First-principles data

aqueous [TeOF5]⁻, octahedral, singlet by ωB97M-V/SMD//B3LYP-D4 with no outer waters => Te–F Wiberg bond index (min) 0.49, greatest Wiberg index W(Te–F) 0.50, WBI(Te–O_oxo) 1.07